Simulation summary

amorphous SiO2 with 4.1 OH/nm², reaction O-[C4H12NSi]* + Hf(NO3)4 → O-Hf(NO3)3* + [C4H12NSi]NO3 at a full inhibitor layer of bis(dimethylamino)dimethylsilane (bound by SiMe2(NMe2)2 + H* → SiC4H12N* + C2H7N; 2.1 per nm²), 1.45 nm² cell; HSE06-D3(BJ)//r2SCAN+rVV10 (remark: not checked against measurements; one patch of a glass that a learned potential made; the slab has a lower form); transition-state energy referenced to the reactants at infinite separation 2.16 eV; activation barrier from the adsorbed state 2.67 eV; energy change of reaction from isolated reactants to adsorbed products 0.50 eV; ΔEr for non-interacting reactants going to non-interacting products 0.58 eV